PBEsol predicts that Ba3ScAl2O9 [P-3m1] (on the lattice of Ba3ScFe2O9) has a D(E) averaged from about 0.4 eV below to about 0.4 eV above EF of 0.830 states/eV per atom. LDA gives B5AlP5As [P3m1, #156] a D(E) averaged from about 0.4 eV below to about 0.4 eV above EF of 0.104 states/eV per atom. LDA predicts that GeSn11 [P31m, #157] has a D(E) averaged from about 0.4 eV below to about 0.4 eV above EF of 0.107 states/eV per atom. HSE06 predicts that NiAuCuIn [F-43m] has a D(E) averaged from about 0.4 eV below to about 0.4 eV above EF of 0.298 states/eV per atom. PBEsol predicts that Sn9Si2C [P3m1, #156] has a D(E) averaged from about 0.4 eV below to about 0.4 eV above EF of 0.229 states/eV per atom. PBEsol predicts that ordered MoSSe0.5Te0.5 [P21/m, #11] has a D(E) averaged from about 0.4 eV below to about 0.4 eV above EF of 0.313 states/eV per atom. rSCAN gives CoSnNi6 [P4/mmm] a D(E) averaged from about 0.4 eV below to about 0.4 eV above EF of 0.929 states/eV per atom, a spin polarisation near the Fermi level of -57.48 % and a maximum spin magnetic moment on a single atom of 2.109 Bohr magnetons. optB88-vdW gives Pt5Al6 [Immm] a D(E) averaged from about 0.4 eV below to about 0.4 eV above EF of 0.310 states/eV per atom. PBEsol predicts that Nb2WSi3C6 [P3m1, #156] has a D(E) averaged from about 0.4 eV below to about 0.4 eV above EF of 0.385 states/eV per atom. r2SCAN predicts that Sc2CrNi9 [P4/mmm, #123] (ε = +1.5% along [001], all other strain components zero) has a D(E) averaged from about 0.4 eV below to about 0.4 eV above EF of 0.830 states/eV per atom, a spin polarisation near the Fermi level of 50.73 % and a maximum spin magnetic moment on a single atom of 2.233 Bohr magnetons. r2SCAN predicts that ordered W1.5Mo0.5CuRu5 [P4/mmm, #123] has a D(E) averaged from about 0.4 eV below to about 0.4 eV above EF of 0.884 states/eV per atom. r2SCAN predicts that Mg4ZrNbFe2Rh8 [I4/mmm, #139] (remark: doubtful: the average over energy may be far from the value at the Fermi level itself, and can even change the other way) has a D(E) averaged from about 0.4 eV below to about 0.4 eV above EF of 0.274 states/eV per atom and a spin polarisation near the Fermi level of -9.27 %. PBEsol gives ZrTi6Sn4 [R-3m, #166] (+2% (0001) biaxial strain, out-of-plane dimension fixed) a D(E) averaged from about 0.4 eV below to about 0.4 eV above EF of 1.096 states/eV per atom, a strain-induced change in total energy of 11.84 meV/atom and a mean biaxial stress (tension positive) of 5.006 GPa. r2SCAN gives W3Si5C8 [P3m1, #156] a D(E) averaged from about 0.4 eV below to about 0.4 eV above EF of 0.345 states/eV per atom. BEEF-vdW predicts that Y5Mo2S12 [C2/m] has a D(E) averaged from about 0.4 eV below to about 0.4 eV above EF of 0.335 states/eV per atom. HSE06 gives ordered Sc3As2Te0.5S0.5 [C2/m, #12] a D(E) averaged from about 0.4 eV below to about 0.4 eV above EF of 0.282 states/eV per atom. HSE06 gives SnHg2STe2 [C2/m, #12] (constrained to the SnPb2STe2 lattice) a D(E) averaged from about 0.4 eV below to about 0.4 eV above EF of 0.247 states/eV per atom. mBEEF gives FePtF6 [P-31c, #163] (spins antiparallel between neighbouring (0001) planes) a D(E) averaged from about 0.4 eV below to about 0.4 eV above EF of 0.612 states/eV per atom and a maximum spin magnetic moment on a single atom of 4.000 Bohr magnetons. GAM predicts that Zn4InPbSi2As8 [Amm2, #38] (ε = +2% along [010], all other strain components zero) has a D(E) averaged from about 0.4 eV below to about 0.4 eV above EF of 0.378 states/eV per atom, a strain-induced change in total energy of 1.989 meV/atom and a uniaxial tensile stress (negative in compression) of 1.522 GPa. optB88-vdW gives CuPt [Pmma] a D(E) averaged from about 0.4 eV below to about 0.4 eV above EF of 0.984 states/eV per atom. r2SCAN gives Ag3BiSe4 [Pc, #7] a D(E) averaged from about 0.4 eV below to about 0.4 eV above EF of 0.590 states/eV per atom and a ΔE vs. I-42m order of 29.34 meV/atom. PBEsol gives Co5Pd2Ni5 [C2/m, #12] (-3% (010) biaxial strain) a D(E) averaged from about 0.4 eV below to about 0.4 eV above EF of 1.154 states/eV per atom, a spin polarisation near the Fermi level of -64.29 %, a maximum spin magnetic moment on a single atom of 1.723 Bohr magnetons, a strain-induced change in total energy of 20.82 meV/atom and a mean biaxial stress (tension positive) of -10.50 GPa. PBEsol predicts that Pd5PtSn8 [P2/m] (+3.6% shear strain between [001] and [010]) has a D(E) averaged from about 0.4 eV below to about 0.4 eV above EF of 0.355 states/eV per atom, a strain-induced change in total energy of 3.545 meV/atom and a tangential stress of 1.541 GPa. rSCAN predicts that ordered MoZrS2.5Te1.5 [P3m1, #156] has a D(E) averaged from about 0.4 eV below to about 0.4 eV above EF of 0.388 states/eV per atom.